Computed values

formula & symmetry & method & result \\
\hline
LaCo2Ga2 & #139 & r2SCAN & net moment 0.00 μB/atom \\
LaMgFe2O6 & #1 & r2SCAN+U & computed band gap 0.22 eV \\